First-principles data

At the r2SCAN+rVV10 level, C₂H₄/monolayer MoS₂, freestanding (non-dissociative adsorption, θ = 0.72 nm⁻²) shows a d_min(C_ads···S_surf), nonbonded of 3.49 Å, a largest C-C bond length change, adsorbed minus free molecule of 0.001 Å and a largest change in C–H bond distance upon adsorption of 0.001 Å.